We ran DFT-PBEsol on LaZrCo2Ge2 (P-3m1) and found that its calculated energy gap is 0.00 eV.
We ran HSE12s on Sn$_5$SSe$_4$ (No. 12) and found that its calculated energy gap is 0.00 eV.
We ran r2SCAN+SOC on CeIrPt (No. 74) and found that its calculated energy gap is 0.00 eV.
When KRbMg$_3$GeP$_4$ (No. 3) is calculated with DFT-HSE06, the calculated energy gap is 1.64 eV.